Calculated properties

1. Sr5Ti2N6 (space group C2/c), aluminum substitutional on titanium (Al_Ti): HSE06 acceptor ionization energy (0/−) 0.49 eV, acceptor level (0/−) below Ec 2.10 eV
2. Be2PN3 (space group Cmc21), lithium substitutional on beryllium (Li_Be): r2SCAN with HSE06 band edges (remark: further charges may be stable) acceptor ionization energy (0/−) 1.37 eV, acceptor level (0/−) below Ec 4.96 eV
3. zincblende boron arsenide, complex formed by hydrogen at an interstitial site and a silicon substitutional on arsenic (H_i–Si_As): HSE06 transition level (0/2−) above Ev 1.81 eV, transition level (0/2−) below Ec 0.02 eV
4. Sr3AlAs3 (space group Cmce), native strontium interstitial (Sr_i): HSE06 (remark: further charges may be stable) double donor level (2+/+) above Ev 1.46 eV, double donor level (2+/+) below Ec 0.12 eV, donor level (+/0) above Ev 1.55 eV, donor ionization energy (+/0) 0.03 eV
5. CdZnSe2 (space group P3m1), Se vacancy, site 1b at 1/3 2/3 0.85: HSE06 (remark: further charges may be stable) transition level (2+/0) above Ev 0.57 eV, transition level (2+/0) below Ec 1.19 eV
6. Na2Ca3Si6O16 (space group P-1), sodium-on-calcium antisite defect (Na_Ca), site 2i at 0.47 0.62 0.62: r2SCAN with HSE06 band edges (remark: further charges may be stable) acceptor ionization energy (0/−) 1.81 eV, acceptor level (0/−) below Ec 4.28 eV
7. SrSc2S4 (space group Pnma), native sulfur interstitial (S_i): HSE06 (remark: further charges may be stable) transition level (0/2−) above Ev 2.12 eV, transition level (0/2−) below Ec 0.21 eV
8. MgZn3S4 (space group P-43m), native sulfur interstitial (S_i): r2SCAN with HSE06 band edges double acceptor level (−/2−) above Ev 3.32 eV, double acceptor level (−/2−) below Ec 0.25 eV
9. La4Zr3O12 (space group P1), vacancy on the oxygen sublattice (V_O), site 1a at 0.66 0.49 0.18: HSE06 double donor level (2+/+) above Ev 4.13 eV, double donor level (2+/+) below Ec 1.34 eV, donor level (+/0) above Ev 4.42 eV, donor ionization energy (+/0) 1.05 eV, acceptor ionization energy (0/−) 4.73 eV, acceptor level (0/−) below Ec 0.74 eV
10. MgZn7O8 (space group P3m1), O vacancy, site 1b at 1/3 2/3 0.88: DD-RSH-CAM (remark: further charges may be stable) transition level (2+/0) above Ev 2.91 eV, transition level (2+/0) below Ec 1.46 eV
11. BiSiTe3 (space group R-3), nitrogen substitutional on tellurium (N_Te): r2SCAN+rVV10 with HSE06 band edges acceptor ionization energy (0/−) 0.02 eV, acceptor level (0/−) below Ec 1.22 eV
12. Hf7ZrO16 (space group P1), vacancy on the zirconium sublattice (V_Zr): r2SCAN with HSE06 band edges donor level (+/0) above Ev 1.03 eV, donor ionization energy (+/0) 4.87 eV, acceptor ionization energy (0/−) 1.58 eV, acceptor level (0/−) below Ec 4.32 eV, transition level (−/3−) above Ev 1.66 eV, transition level (−/3−) below Ec 4.25 eV